Within optB86b-vdW, Ga2SiGeTe2 (No. 8) is found to have a computed energy gap of 0.39 eV.

Ag2ZnI4 (No. 82) was studied in SevenNet-0 (machine-learned potential) (remark: without LO-TO splitting), where its maximum zone-center phonon frequency (no LO-TO splitting) equals 155 cm⁻¹.